Calculations on Cd2 Hg1 S2 Te1 (space group I-4m2) with r2SCAN+rVV10 yield an electron effective mass of 0.07 m_e.
Calculations on Ag1 Si1 Y2 (space group Amm2) with MS-PBEl yield a density of states within about 0.2 eV of the Fermi energy of 0.665 states/eV per atom and an average Fermi velocity of 2.745 10⁵ m/s.
With TM, we obtain for Al1 As1 In2 P2 (space group P3m1) ((0001) plane strained biaxially by -3%) a ΔE vs. the undeformed cell of 20.71 meV per atom and a mean in-plane stress (negative in compression) of -4.673 GPa.
Calculations on TiMo2TaSi4 (space group Pmm2) with HISS yield a lowest Γ-point phonon frequency excluding acoustic modes (imaginary reported as negative) of 86.07 cm-1.
With AM05, we obtain for N2 Sr1 Zr1 (space group P4/nmm) a calculated band gap Eg of 1.17 eV.
With hybrid DFT (HSE06), we obtain for Al4 In1 P5 (space group I-4m2) (remark: doubtful) an electron effective mass of 0.37 m_e.
With MACE-MPA-0 (machine-learned potential), we obtain for Al1 Au1 Ba2 O4 (space group P4/mmm) an isotropic shear modulus μ (Hill approximation) of 41.34 GPa, an E_Hill of 108.0 GPa, a c11 of 142.2 GPa, a c12 of 79.24 GPa, a c13 of 64.58 GPa and a c33 of 133.9 GPa.
Calculations on Sr₂GeO₄ (strontium orthogermanate) (space group I4/mmm) ((001) plane strained biaxially by +1%) with DFT (r2SCAN) yield a ΔE vs. the undeformed cell of 1.884 meV per atom and a mean in-plane stress (negative in compression) of 2.275 GPa.